Calculated properties

Crystal	Symmetry	System	Method	Remark	Result
intermetallic Sc₂RuIn	P4/mmm	under an applied pressure of 1.5 GPa	SCAN	-	density of states within about 0.2 eV of the Fermi level 0.329 states/eV per atom; mean Fermi velocity 5.919 10⁵ m/s
Sn2PbSi	P3m1	on the lattice of Sn2GeSi	HSE03	-	density of states within about 0.2 eV of the Fermi level 0.135 states/eV per atom
iron hafnium silicide Fe₄HfSi₃	P4/mmm	(001) biaxial strain, ε = -2%	MS-PBEl	doubtful: the average over energy may be far from the value at the Fermi level itself, and can even change the other way	density of states within about 0.2 eV of the Fermi level 0.241 states/eV per atom
SrNi2Si2N	I4/mmm	-	HSE06	-	density of states within about 0.2 eV of the Fermi level 0.236 states/eV per atom; shear modulus (Hill average) 61.90 GPa; Young's modulus (Hill average) 161.0 GPa; elastic constant C11 167.4 GPa; elastic constant C12 96.67 GPa; elastic constant C13 106.1 GPa